With r²SCAN, we obtain for Na4AuBi(001) surface (space group I41/amd) a γ_surf of 0.29 J m⁻².
With LDA, we obtain for LiMg2SbP(112) surface (space group Cmcm) a γ_surf of 0.56 J m⁻².
With r2SCAN+rVV10, we obtain for the (110) surface of CsRbCdSnTe4 (space group P-42c) a γ_surf of 0.28 J m⁻².
Calculations on the (211) surface of Ca3Co4Ge4 (space group I-43m) with r²SCAN yield a γ_surf of 1.28 J m⁻².
With r²SCAN, we obtain for Zn2GeSiN4(110) surface (space group I-4) a γ_surf of 2.12 J m⁻².
Calculations on InGaAl2Sb4(102) surface (space group I-4) with r2SCAN+rVV10 yield a γ_surf of 0.68 J m⁻².
With r²SCAN, we obtain for MgCdInAsSe2(20-21) surface (space group P63mc) (remark: may be polar) a γ_surf of 0.53 J m⁻².
With r2SCAN+rVV10, we obtain for HgGa2S2(0001) surface (space group R-3m) a γ_surf of 0.16 J m⁻².
Calculations on BaAu2Ge2(101) surface (space group I4/mmm) with r²SCAN yield a γ_surf of 0.69 J m⁻².
Calculations on MnFeSi2(110) surface (space group Fm-3m) with r²SCAN yield a γ_surf of 1.35 J m⁻².
With PBEsol, we obtain for Cr3N(10-11) surface (space group P6322) (without spin polarization) a γ_surf of 2.76 J m⁻².
With r2SCAN+rVV10, we obtain for Pb3Bi2Te6(11-23) surface (space group P3112) a γ_surf of 0.38 J m⁻².
Calculations on La2MoO6(103) surface (space group I-42m) with r²SCAN yield a γ_surf of 0.56 J m⁻².
With r2SCAN+rVV10, we obtain for Cs2RbAsTe3(201) surface (space group C2/c) a γ_surf of 0.30 J m⁻².
Calculations on the (0001) surface of Ge2Te3 (space group P-31m) with r2SCAN+rVV10 yield a γ_surf of 0.12 J m⁻².
With r²SCAN, we obtain for Sc3C4(101) surface (space group P4/mnc) a γ_surf of 1.09 J m⁻².